First-principles data

| formula | system | functional | remark | result |
|---|---|---|---|---|
| H-terminated Si(001)-(2×1) except at the reaction site | reaction Si2H5* → SiH* + SiH4(g) (elimination from an adsorbed fragment; the group's SiH3 leaves with one of its own H atoms) at the two atoms of one dimer (Si-Si2H5 and Si-H), 2.36 nm² cell | transition-state theory on ωB97M-V//r2SCAN+rVV10 with a CCSD(T) cluster correction | not checked against measurements; the products lie above the transition state | common logarithm of the reaction rate constant over the barrier (s⁻¹) at T = 400 °C -0.5; common logarithm of the reaction rate constant over the barrier (s⁻¹) at T = 600 °C 2.7; common logarithm of the reaction rate constant over the barrier (s⁻¹) at T = 800 °C 4.7; common logarithm of the reaction rate constant over the barrier (s⁻¹) at T = 1000 °C 6.1 |
| α-cristobalite SiO2(101) with 4.9 single silanols per nm² | etch step (*O)3SiBr + HF(g) + H2O(g) → (*O)2SiBrF + *OH + H2O(g) (HF breaking the Si-O back bond, with H2O as the proton's relay), 1.63 nm² cell | transition-state theory on HSE06-D3(BJ)//r2SCAN+rVV10 | r2SCAN+rVV10 missed its lab check on barriers; the products lie above the transition state | log base 10 of the per-second reaction rate constant of the adsorbed species at 25 °C -13.6; log base 10 of the per-second reaction rate constant of the adsorbed species at 250 °C -2.5; log base 10 of the per-second reaction rate constant of the adsorbed species at 600 °C 3.3 |
| clean Si(001)-2×1 | reaction Si2H6(g) → Si2H5* + H* (dissociative adsorption) at neighbouring atoms of two dimers in one row (bare Ge and bare Ge), 2.36 nm² cell | transition-state theory on r2SCAN+rVV10 | this method missed its lab check on barriers; a state with two lone dangling bonds may have a lower, spin-polarized form | log10[k(800 °C)/s⁻¹], starting from the adsorbed state 9.6; log10[k(1000 °C)/s⁻¹], starting from the adsorbed state 10.0 |